{"compound": "gas-phase electron-impact dissociative ionization Ti(O)H2 + e⁻ → O⁺ + TiH2 + 2e⁻", "method": "ωB97M-V//ωB97X-D3(BJ)", "remark": "not checked against measurements", "thermochemical threshold energy at 0 K [eV]": 20.51}
{"compound": "dissociation of adsorbed AlH(CH3)2Cl into adsorbed AlH(CH3)Cl and CH3 on the Al-terminated RuAl(100) surface", "method": "rev-vdW-DF2", "remark": "this method missed its lab check; a lower path, on which other bonds change too, may exist", "activation barrier from the adsorbed reactant [eV]": 1.38}
{"compound": "free pair of neutral argon and copper atoms", "system": "lowest state found, E(AB) − E(A) − E(B)", "method": "scalar-relativistic PBE0", "remark": "not checked against measurements", "interaction energy (1.8 Å apart) [eV]": 2.012, "interaction energy (2 Å apart) [eV]": 0.912, "interaction energy (2.2 Å apart) [eV]": 0.468, "interaction energy (2.4 Å apart) [eV]": 0.266, "interaction energy (2.6 Å apart) [eV]": 0.159, "interaction energy (2.8 Å apart) [eV]": 0.094}
{"compound": "free pair of neutral scandium and cobalt atoms", "system": "lowest-energy state found, ratio of the interatomic potential to the unscreened nuclear repulsion", "method": "scalar-relativistic r²SCAN", "remark": "not checked against measurements", "screening function (0.5 Å apart)": 0.0640, "screening function (0.6 Å apart)": 0.0393, "screening function (0.7 Å apart)": 0.0243}
{"compound": "gas-phase ion-pair formation e⁻ + SiH2(OMe) → SiH(OMe)⁺ + H⁻ + e⁻", "method": "PBE0-D3(BJ)//ωB97X-D3(BJ)", "remark": "not checked against measurements", "thermochemical threshold energy at 0 K [eV]": 10.10}
{"compound": "F atom transfer from adsorbed Al(CH3)2ClF to the Al-terminated Al3Ta(110) surface, leaving Al(CH3)2Cl*", "method": "RPBE//rev-vdW-DF2", "remark": "this method puts whole depositions too far uphill", "reaction energy (each species adsorbed separately) [eV]": 0.49}
{"compound": "adsorbed SiH3CH2CHCH2 on Co/Si-terminated CoSi(100)", "method": "rev-vdW-DF2", "remark": "this method missed its lab check; some starts fell apart, so it may be short-lived", "adsorption energy (negative if bound) [eV]": -2.22, "formation energy (against CH4(g), SiH4(g) and H2(g)) [eV]": 0.82}
{"compound": "Si dangling bond bonded to two C atoms and one N atom near the interface between nitrided SiO2 and 4H-SiC(11-20)", "system": "0.6 Å into the 4H-SiC from interface 2, total charge 0, reaction: Si• + H2 → Si-H + H", "method": "r²SCAN+rVV10", "remark": "one path at one site in one model; a doubtful saddle; no saddle lies above both ends; the same calculation in HSE06 missed its lab check", "forward barrier [eV]": 0.46}
{"compound": "a-In-Ga-O (In:Ga = 1:5) containing an O_i defect", "system": "EF = Ec, μ = ½E(O2), O_a–O_b peroxo species when q = 0, r(O_a–Ga) = 1.99, 2.07 Å, r(O_b–Ga) = 1.88, 2.34 Å", "method": "DD-PBE0", "remark": "a learned potential made the glass; not checked against measurements, and a related check on crystals missed; one site in one model", "formation energy (charge 0) [eV]": 1.04, "formation energy (charge -2) [eV]": -3.86}
{"compound": "Sn(NMe2)4 adsorbed on Si0.5Ge0.5(100), with OH on each dimer's Si and H on its Ge, on alternate sides of the row", "system": "undissociated, 0.82 molecules/nm²", "method": "r²SCAN+rVV10", "remark": "one random arrangement of the alloy; at best metastable, as a reacted form is lower in r2SCAN+rVV10", "shortest hydrogen bond (O-H···N, from the surface's H to the acceptor) [Å]": 1.72, "largest change in Sn-N bond length on adsorption [Å]": 0.043, "largest change in C-N bond length on adsorption [Å]": 0.019, "largest change in C-H bond length on adsorption [Å]": -0.013}
{"compound": "gas-phase ligand exchange Ir(C2H4)2Cp + Al(CH3)3 → Ir(C2H4)2(CH3) + Al(CH3)2Cp", "method": "ωB97M-V//ωB97X-D3(BJ)", "remark": "not checked against measurements", "reaction enthalpy at 298 K [kJ/mol]": 155.6, "Gibbs energy of reaction at 100 °C and 1 bar [kJ/mol]": 147.7, "Gibbs energy of reaction at 200 °C and 1 bar [kJ/mol]": 145.2, "Gibbs energy of reaction at 300 °C and 1 bar [kJ/mol]": 142.6, "Gibbs energy of reaction at 400 °C and 1 bar [kJ/mol]": 139.9}
{"compound": "hydroxylated m-ZrO2(-111) with 4.5 bridging OH groups per nm²", "system": "reaction O-H* + O-HfCl3* → (O)2HfCl2* + HCl (later ligand exchange; following O-H* + HfCl4 → O-HfCl3* + HCl; the grafted Hf is bonded to two O and one OH of the surface), 1.33 nm² surface cell", "method": "r²SCAN+rVV10", "remark": "the saddle may be that of another motion", "zero-point correction to the activation barrier [eV]": -0.12}
{"compound": "the reaction CH3NC(CH3)NCH2* → CH3NC(CH3)NCH* + H* on Al/Co-terminated CoAl(110)", "method": "optB88-vdW//rev-vdW-DF2", "remark": "not checked against measurements", "reaction energy (each species adsorbed separately) [eV]": -0.35}
{"compound": "free pair of neutral neon and iodine atoms", "system": "lowest electronic state identified", "method": "scalar-relativistic r²SCAN", "highest occupied orbital energy (1.1 Å apart) [eV]": -3.86, "highest occupied orbital energy (1.2 Å apart) [eV]": -3.84, "highest occupied orbital energy (1.3 Å apart) [eV]": -3.86, "highest occupied orbital energy (1.4 Å apart) [eV]": -3.95, "highest occupied orbital energy (1.5 Å apart) [eV]": -4.17, "highest occupied orbital energy (1.6 Å apart) [eV]": -4.53}
{"compound": "beta-Si3N4", "space_group": "P6_3/m", "system": "P atom occupying a Si lattice site (P_Si), charge 0, spin 1/2, about C1 symmetry, nucleus: Si with 4 N at 1.73 to 1.79 Å, 2.59 Å from the atom with the most spin", "method": "r²SCAN on HSE06 geometries", "remark": "this charge is never the stable one", "net spin on the atom (in its Voronoi cell) [electrons]": 0.111}
{"compound": "α-Al2O3", "space_group": "R-3c", "system": "Cr on Al's site, net spin 4 μB at charge -1 and 5 μB at charge -2", "method": "HISS", "remark": "this method missed its lab check", "transition level above valence band (-1/-2) [eV]": 8.55, "transition level below conduction band (-1/-2) [eV]": 0.90}
{"compound": "single N-for-O substitution in amorphous-phase Ga2O3", "system": "charge +1, as N bonded to an O, with O bonded to Ga at 2.05 Å, Ga at 2.22 Å, and N bonded to Ga at 1.89 Å, Ga at 1.96 Å, Ga at 1.96 Å", "method": "r²SCAN", "remark": "a learned potential made the glass", "O-N bond length [Å]": 1.490, "highest harmonic wavenumber of the defect's atoms, with the host held [cm-1]": 857, "Bader charge of that O [e]": -0.85, "Bader charge of that N [e]": -0.97}
{"compound": "gas-phase reaction BH2(NEtMe) → BH + HNEtMe", "method": "ωB97M-V//PBE0-D3(BJ)", "remark": "not checked against measurements", "reaction enthalpy at 298 K [kJ/mol]": 507.6, "Gibbs energy of reaction at 298 K and 1 bar [kJ/mol]": 463, "Gibbs energy of reaction at 500 K and 1 bar [kJ/mol]": 432, "Gibbs energy of reaction at 700 K and 1 bar [kJ/mol]": 401}
{"compound": "CH2N adsorbed on Ru(10-11)", "method": "optB88-vdW//rev-vdW-DF2", "remark": "the same calculation in rev-vdW-DF2 missed its lab check", "formation energy (against CH4(g), NH3(g) and H2(g)) [eV]": 0.38}
{"compound": "the gas-phase reaction AlH2(CH3O) → AlH3 + HCHO", "method": "RPBE//PBE0-D3(BJ)", "remark": "the same calculation in ωB97M-V missed its lab check", "reaction enthalpy at 298 K [kJ/mol]": 192.2}
{"compound": "Ni5Al3", "space_group": "Cmmm", "system": "Al on Ni's site paired with one Ni vacancy, with the a axis shorter than b", "method": "r²SCAN", "remark": "this method missed its lab check on diffusion in compounds", "migration barrier (along c) [eV]": 2.02, "activation energy of diffusion, formation plus migration (along c, stoichiometric crystal at 300 °C) [eV]": 3.46, "migration barrier counted from the lowest metastable state on its path (along c) [eV]": 1.96}
{"compound": "MoP", "space_group": "P-6m2", "system": "free-standing 1.12 nm thick (10-10) film, thickness: 8 atomic layers, non-equivalent faces, top termination: P, top-side adsorbate: H (ordered, 9.7 atoms/nm²), T = 300 K, J ∥ [0001], projection: atomic spheres", "method": "r²SCAN", "share of the ballistic conductance (on the adsorbed H) [%]": 0.2, "share of the ballistic conductance (layer 1 from the top, P) [%]": 1.1, "share of the ballistic conductance (layer 2 from the top, Mo) [%]": 33.4, "share of the ballistic conductance (layer 3 from the top, P) [%]": 2.1, "share of the ballistic conductance (layer 4 from the top, Mo) [%]": 17.4, "share of the ballistic conductance (layer 5 from the top, P) [%]": 1.0}
{"compound": "F on O's site in amorphous Ga-Zn oxide (Ga:Zn = 1:5)", "system": "charge +1, as a fluoride ion, with F bonded to Ga at 1.86 Å, Zn at 2.08 Å", "method": "r²SCAN", "remark": "a learned potential made the glass", "highest harmonic wavenumber of the defect's atoms, with the host held [cm-1]": 466, "Bader charge of that F [e]": -0.79}
{"compound": "gaseous Ru(chd)⁻", "system": "doublet, anion of: (1,3-cyclohexadiene)ruthenium", "method": "ωB97X-D3(BJ)", "zero-point energy [eV]": 3.369}
{"compound": "clean NiAl(110) slab", "system": "surface Al atom (bonded to 6 Ni and 4 Al, and to Se of the adsorbate; level with the adsorbate-free surface's top heavy atom; one of 2 alike) beside reacted H2Se (split into Se (on Al and Ni) and 2 × H (on Ni)), coverage 1.08 × 10¹⁴ cm⁻²", "method": "PBEsol ΔSCF on r²SCAN+rVV10 geometries", "remark": "its lab check passed, but had no case like this; its calibration, in a metal, may not carry over; other products may be lower", "core-level Al 2p3/2 binding energy (from the Fermi level, calibrated to one measured line) [eV]": 72.81}
{"compound": "the reaction SiHF* → SiH* + F* on Si-terminated tetragonal MoSi2(112)", "method": "harmonic transition-state theory on RPBE//rev-vdW-DF2", "remark": "the surface itself rearranges", "log10 of the forward rate constant in s⁻¹ (200 °C)": 6.1, "log10 of the forward rate constant in s⁻¹ (300 °C)": 7.2, "log10 of the forward rate constant in s⁻¹ (400 °C)": 8.0, "log10 of the backward rate constant in s⁻¹ (300 °C, per site at unit coverages)": 3.8}
{"compound": "GeCl4 adsorbate on a bare silicon (100) substrate, p(2×2) buckled-dimer surface", "system": "undissociated, 0.85 molecules/nm²", "method": "RPBE-D3//r²SCAN+rVV10", "remark": "the same calculation in r2SCAN+rVV10 missed its lab check; at best metastable, as a reacted form is lower in r2SCAN+rVV10", "adsorption energy (negative if bound) [eV]": -0.41}
{"compound": "unimolecular decomposition TeBr2⁻ → Br⁻ + TeBr in vacuum", "method": "ωB97M-V//ωB97X-D3(BJ)", "remark": "not checked against measurements", "dissociation energy at 0 K [eV]": 1.41}
{"compound": "gas-phase reaction Ir(acac)(cod) → Ir(cod) + acac", "system": "acac: acetylacetonate, cod: 1,5-cyclooctadiene", "method": "PBE0-D3(BJ)", "remark": "not checked against measurements", "reaction enthalpy at 298 K [kJ/mol]": 482.2, "reaction entropy at 298 K and 1 bar [J/(mol K)]": 229}
{"compound": "alpha-quartz SiO2", "space_group": "P3_221", "system": "B-Sn pair (B_Si–Sn_Si), charge 0, spin 1/2, about C1 symmetry, nucleus: Sn with 4 O at 1.90 to 1.97 Å, part of the defect, 1.97 Å from the atom with the most spin", "method": "PBEsol on HSE06 geometries", "net spin on the atom (in its Voronoi cell) [electrons]": 0.000}
{"compound": "T-phase (P42/nmc) HfO2 (101) film with 3 layers of metal ions and vacuum on both sides", "system": "indexed with a = 3.6 Å, b = 3.6 Å, c = 5.2 Å, 4 × (O → 2 F) per 45 Å² surface cell on each side", "method": "r²SCAN+rVV10", "remark": "not checked against measurements; it may have no barrier to the lower form; only metastable", "change from the bulk in the spacing between cation layers 1 and 2 (counted from the surface, mean of both faces) [%]": 0.9}
{"compound": "cubic In2O3", "system": "Cr atom occupying an In lattice site (Cr_In), 6-fold O-coordinated In site, mean distance 2.19 Å, total magnetic moment 2 μB for q = +1 and 3 μB for q = 0, metastable configuration for q = 0", "method": "DD-r²SCAN", "remark": "the host also self-traps holes; such barriers missed their lab check, and real ones can be far lower", "classical capture barrier from the configuration-coordinate curves (hole capture at charge 0) [eV]": 0.12, "Marcus capture barrier (hole capture at charge 0) [eV]": 0.07}